At the r2SCAN+rVV10 level, the reaction SiHCl3(g) → SiHCl2* + Cl* (dissociative adsorption; the two halves go to the two atoms of one dimer) at whichever two nearby dimer atoms give the lowest path (bare Si and bare Si) on clean Si(001)-2×1, strained by −3.0% in its plane (2.22 nm² cell) (remark: not checked against measurements) shows an E$_{ads}$ before reaction (negative = bound) of -0.41 eV and a ΔE$_{rxn}$ from the separated reactants to the product of -2.40 eV.
At the RPBE//r2SCAN+rVV10 level, the etch step (*NH)3SiF + H2O(g) → (*NH)2SiF(OH) + *NH2 (H2O breaking the Si-N back bond; NH in place of three of the site's O neighbours) on α-cristobalite SiO$_2$(101) with a single-silanol density of 4.9 × 10^14 cm⁻² (1.63 nm² cell) (remark: not checked against measurements) shows an E$_{ads}$ before reaction (negative = bound) of -0.37 eV, a ΔE from the separated reactants to the product of 0.62 eV and a reaction energy from the separated reactants to the product, at the best site found of -0.05 eV.
According to ωB97M-V//r2SCAN+rVV10, the etch step (*Ge)(*GeH)(*Si)SiH + H2O(g) → (*Ge)(*GeH)(*Si)Si(OH) + H2(g) (H2O replacing H) on (100)-(2×1) Si$_{0.5}$Ge$_{0.5}$ with one H on each dimer atom (at a site where one Si atom starts bonded to H at 1.49, Si at 2.36, Ge at 2.40, Ge at 2.45 Å, 1.22 nm² cell) (remark: not checked against measurements; one random arrangement of the alloy) has an E$_{ads}$ before reaction (negative = bound) of -0.26 eV, an energy of reaction between the separated reactants and the separated products of -0.55 eV, a reaction energy before product desorption, relative to the separated reactants of -0.65 eV and an energy of the desorbed gaseous product relative to its adsorbed state of 0.10 eV.
At the RPBE//r2SCAN+rVV10 level, the etch step (*Ge)2(*GeCl)GeCl + Cl2(g) → (*Ge)2GeCl2 + *GeCl2 (Cl2 breaking the Ge-Ge dimer bond) on Ge(100)-(2×1), with one Cl on each dimer atom (1.28 nm² cell) (remark: not checked against measurements) shows an E$_{ads}$ before reaction (negative = bound) of 0.12 eV and a ΔE from the separated reactants to the product of -0.15 eV.